Task: estimate the rev-vdW-DF2//r²SCAN+rVV10 result for the reaction 1/2 S2(g) → S(surface) on initially bare Al(110), after adsorbing 4.4 S per nm² (0.90 nm² cell) (remark: r2SCAN+rVV10 missed its lab check; a rebuilt layer, which a real surface needn't reach).
Answer: avg. reaction energy, zero to current coverage -2.58 eV and mean ΔE$_{rxn}$ from 2.2 nm⁻² up to this coverage -2.73 eV

Q: What does optB88-vdW on rev-vdW-DF2 geometries give for an ordered monolayer of the carboxylic acid C13H23F3O2 (R-COOH → RCOO* + H*, R = 12,12,12-trifluorododecyl, H* on a surface anion) on bare monoclinic HfO$_{2}$($\bar{1}$11) substrate (remark: this kind of calculation missed its lab check)?
A: The packing density with the lower energy per molecule (2.29 vs. 4.58) is 2.29 molecules/nm².

Task: estimate the optB88-vdW//rev-vdW-DF2 result for the bond scission of adsorbed BH$_{2}$Cl that gives BHCl* and H* on nickel (111) (remark: the same calculation in rev-vdW-DF2 missed its lab check).
Answer: forward barrier E$_{a}$,fwd, referenced to the adsorbed reactant 0.20 eV and transition-state energy relative to the gas-phase reactant -1.56 eV

Task: estimate the optB88-vdW//r²SCAN+rVV10 result for the reaction O-H* + SiH2Cl2 → O-SiH2Cl* + HCl on amorphous Al$_{2}$O$_{3}$ surface bearing 7.2 OH groups per nm² (in-plane cell area 1.11 nm²) (remark: r2SCAN+rVV10 missed its lab check on barriers; includes a surface proton's move; one patch of a glass that a learned potential made; other bonds change too; the saddle covers only part of the step; the slab has a lower form).
Answer: E$_{a}$ from the adsorbed state 0.20 eV

Task: estimate the HISS result for a Si vacancy defect near the (001) Si/Si$_{4}$O$_{5}$N$_{2}$ interface (4-fold Si-coordinated site in Si, 5.0 Å away from interface 2, E$_{F}$ = E$_{V}$(Si), μ from elemental Si) (remark: one site in one model; a nearby site is lower; a lower state of another sort isn't counted; not checked against measurements).
Answer: formation energy (q = 0) 3.27 eV

Q: What does DFT-LDA give for an antiparallel HfSe$_{2}$ homobilayer switching from AbC AcB to AbC BaC stacking by interlayer sliding (anion sites in capitals, lowest plane first, at a biaxial strain of +4%) (remark: not checked against measurements; the LDA lacks long-range dispersion)?
A: The interlayer adhesion energy is 10.46 meV/Å².

Q: What does r²SCAN+rVV10 give for the reaction O-H* + Ru(tmm)(CO)3 → O-Ru(CO)3(tmm·H)* (Ru(tmm)(CO)3 = tricarbonyl(trimethylenemethane)ruthenium) at a full inhibitor layer of trimethoxy(propyl)silane (bound by Si(nPr)(OMe)3 + H* → SiC5H13O2* + CH4O; 1.8 per nm²), less one molecule per cell, on TiN(111), with a full layer of O in the places of the next N, and H on one O in three (1.62 nm² cell) (remark: not checked against measurements)?
A: The ΔE, separated reactants → adsorbed products is -0.69 eV.

Q: What does r²SCAN give for a stack of amorphous SiO2 between W(110) electrodes with 1.8 more O per nm² (interface 2) (remark: one small model of the interface; the same calculation in HSE06 failed its lab check on electron barriers)?
A: The valence band offset between the electrode Fermi level and the oxide VBM is 3.79 eV.

Task: estimate the CCSD(T)//ωB97X-D3(BJ) result for gaseous AlFCl2 (name: dichlorofluoroaluminium).
Answer: vertical ionization potential 12.43 eV and adiabatic ionization potential 11.80 eV

Task: estimate the HSE06+rVV10 on r²SCAN+rVV10 geometries result for isolated Ti atom on defective free-standing ML GaS (one V_S, upper face) (remark: the same calculation in r2SCAN+rVV10 missed its lab check).
Answer: relative energy of the permeation transition state (reference: isolated atom) -2.15 eV and ΔE$_{TS}$ for passing through the sheet (ref. adatom on pristine sheet) -1.01 eV

Q: What does ωB97X-D3(BJ) give for gaseous NbOBr2 (name: dibromooxoniobium)?
A: The Nb–O interatomic distance is 1.672 Å, the niobium–bromine distance (centre to ligand) is 2.440 Å, the ∠Br–Nb–Br is 129 degrees and the ∠Br–Nb–O is 116 degrees.

Task: estimate the harmonic transition-state theory on RPBE//rev-vdW-DF2 result for the splitting of CH$_{2}$OH* into CH$_{2}$* and OH* on the (010) face of NiSi terminated by nickel and silicon (b the shortest axis, c the longest).
Answer: log10(k$_{1}$/s⁻¹), forward step, T = 200 °C 9.4, log10(k$_{1}$/s⁻¹), forward step, T = 300 °C 10.2, log10(k$_{1}$/s⁻¹), forward step, T = 400 °C 10.7 and log10 of the site-normalized backward rate constant in s⁻¹ at unit coverages, 300 °C -3.7

Task: estimate the B3LYP-D4/C-PCM with 12 explicit outer waters result for the [TeO(OH)$_{5}$]⁻ anion in water (octahedral coordination, spin singlet).
Answer: d$_{avg}$(Te=O) 1.884 Å, average Te–OH bond length 1.992 Å, avg. no. of H-bonds donated to outer H₂O 4.7 and mean count of accepted hydrogen bonds from outer-sphere water 7.7

Task: estimate the r²SCAN result for an O atom (bonded to 2 Ga and 1 Zn; 3.00 Å from the defect) at an O vacancy holding two H (charge +2; as one H on metal and a hydroxyl; the missing O was bonded to 2 Ga and 1 Zn; nearest metals Ga at 1.7 Å, Ga at 1.9 Å, In at 4.0 Å, Ga at 4.0 Å and Zn at 4.2 Å) in amorphous InGaZnO4 of low density (5.24 g/cm³) (remark: such values missed their lab check; a learned potential made the glass).
Answer: ¹⁷O NMR quadrupolar coupling parameter C_Q 4.71 MHz and EFG asymmetry parameter η 0.49

Task: estimate the transition-state theory on optB88-vdW//r²SCAN+rVV10 result for the reaction HfCl4 → HfCl3* + Cl* at a full inhibitor layer of aniline (bound by aniline → C6H6N* + ½ H2; 2.0 per nm²), less one molecule per cell, on bare Co(0001) (1.47 nm² cell, gas at 10 Pa) (remark: not checked against measurements; an unconfirmed saddle; with estimated vibrations).
Answer: Arrhenius activation energy of the reaction from the adsorbed state at 250 °C 0.16 eV, log10 of the surface reaction rate constant relative to the adsorbed state, k in s⁻¹, T = 250 °C 11.6, log10(k$_{rev}$/s⁻¹) at 250 °C 11.9 and log10 of the forward turnover frequency in s⁻¹ at 250 °C, neglecting the reverse reaction 4.1

Task: estimate the RPBE result for Ru solute at the Σ3 (112)[1$\bar{1}$0] STGB in fcc Cu (one impurity atom per 0.63 nm²) (remark: the same calculation in r2SCAN missed its lab check).
Answer: energy change on moving the solute from a substitutional site in bulk Cu to the most stable segregation site -0.03 eV